{"formula": "In3Al3P3Sb2As", "sg": "Aem2, #39", "xc": "r2SCAN", "density [g/cm³]": 4.457, "mean distance to the nearest neighbour [Å]": 2.502, "lattice constant a [Å]": 12.82, "lattice constant b [Å]": 8.341, "lattice constant c [Å]": 11.66}
{"formula": "ScBiO4", "sg": "I-4, #82", "xc": "PBEsol", "bulk modulus [GPa]": 9}
{"formula": "Mg2Sn3O5", "sg": "R3m, #160", "xc": "PBEsol", "formation energy [eV per atom]": -1.63}
{"formula": "CoNi6Cu", "sg": "P4/mmm", "case": "+1.6% uniaxial strain along [001]", "xc": "PBE", "density of states within about 0.2 eV of the Fermi level [states/eV per atom]": 1.154, "spin polarisation near the Fermi level [%]": -70.88, "largest spin moment on one atom [μB]": 1.776}
{"formula": "β-germanium nitride", "sg": "P63/m, #176", "case": "+2.4% biaxial strain in the (0001) plane", "xc": "MS2", "volume [Å³ per atom]": 13.2}
{"formula": "Bi2VPO8", "sg": "I-4", "xc": "PBEsol", "hole mass (harmonic mean over directions) [m_e]": 1.052}
{"formula": "KNi2Se2", "sg": "I4/mmm, #139", "xc": "PBEsol", "density of states within about 0.2 eV of the Fermi level [states/eV per atom]": 1.085}
{"formula": "GaAl5P3As3", "sg": "P3m1, #156", "case": "-2% biaxial strain in the (0001) plane", "xc": "PBEsol+D3(BJ)", "volume [Å³ per atom]": 20.6}